DFT results

| compound | space group | system | method | remark | surface energy [J/m²] |
|---|---|---|---|---|---|
| Ti4C2PSe | P-6m2 | (11-20) surface, 6.4 Å film | PBEsol | - | 2.36 |
| (010)-oriented Mo2P3As surface | Cm, monoclinic | 9.4 Å thick | BEEF-vdW | doubtful: it includes the strain energy of another functional's geometry | 2.20 |
| (010)-oriented Bi2AsS2 surface | C2/m, monoclinic | 4.0 Å thick | LDA | doubtful: it includes the strain energy of another functional's geometry | 0.57 |
| (100)-oriented Zr2Ni2Sn surface | P42/mnm, tetragonal | 14.0 Å thick | SOGGA | doubtful: it includes the strain energy of another functional's geometry | 2.17 |
| (110)-oriented Mo2C surface | Pnnm, orthorhombic | 10.4 Å thick | r2SCAN+D3(BJ)-ATM | - | 3.18 |
| (010)-oriented K2HgCl4 surface | C2/m, monoclinic | 4.2 Å thick | WC | doubtful: it includes the strain energy of another functional's geometry | 0.15 |
| Sc2Rh4ZnSn | R-3m | (10-10) surface, 5.1 Å film | vdW-DF | doubtful: it includes the strain energy of another functional's geometry | 1.70 |
| (010)-oriented Rb2TiBr4I2 surface | C2/m, monoclinic | 7.5 Å thick | r2SCAN | - | 0.08 |
| SrSiV2O8 | P-3 | (10-10) surface, 9.2 Å film | HSE06 | doubtful: it includes the strain energy of another functional's geometry | 0.70 |
| (010)-oriented YCuSTe surface | P21/c, monoclinic | 7.4 Å thick | r2SCAN+SOC | doubtful: it includes the strain energy of another functional's geometry | 0.81 |
| (001)-oriented NpS2 surface | P4/nmm, tetragonal | 14.9 Å thick | PET-OMat-S (machine-learned potential) | - | 0.52 |
| (100)-oriented YNi4Sb2 surface | P42/mnm, tetragonal | 7.4 Å thick | HSE06 | doubtful: it includes the strain energy of another functional's geometry | 1.41 |
| (100)-oriented BaAg2GaGe surface | P4/nmm, tetragonal | 9.1 Å thick | PBEsol | - | 0.86 |
| WNiSi | Pnma | (001) surface, 6.9 Å film | BEEF-vdW | doubtful: it includes the strain energy of another functional's geometry | 2.69 |
| (001)-oriented Pd5Se4 surface | P21/c, monoclinic | 10.8 Å thick | optB88-vdW | doubtful: it includes the strain energy of another functional's geometry | 0.66 |
| CoAuIn3 | P3m1 | (11-20) surface, 6.7 Å film | HISS | doubtful: it includes the strain energy of another functional's geometry | 0.98 |